- Si(100)-(2×1), with one NH2 and one H on each dimer, and every NH2 on the same side of the row, reaction Mo(CO)6 → MoC6O6(NH2)* (in which the surface's Si-N bond parts, with what it took from the surface in brackets), 1.18 nm² cell: r²SCAN+rVV10 dTS(O–Si) of the bond formed in the reaction 1.92 Å, dTS(C–N) of the bond formed in the reaction 1.46 Å, dTS(Si–N) of the bond cleaved in the reaction 2.06 Å, minimum possible magnitude of the transition state's imaginary frequency 33 1/cm
- bare Cu(111) versus methylated amorphous SiO2 (a model of SiOCH), with 2.8 Si-CH3 and 1.4 OH per nm², initial uptake of bis(2,4-dimethylpentadienyl)ruthenium with no inhibitor, precursor at 10 Pa: transition-state theory on r²SCAN+rVV10 (no better than guessing on published processes) (remark: this method missed its lab check on sticking probabilities; first steps on ideal surfaces, not a film's selectivity; one patch of a glass that a learned potential made; the slab may have a lower form; this approach missed its lab check on selectivity; uptake on Cu(111) may be too high; uptake on SiOCH may be too low) log10 of the uptake rate ratio of Cu(111) to SiOCH at 250 °C 5.7, log10 of the uptake rate ratio of Cu(111) to SiOCH at 350 °C 4.8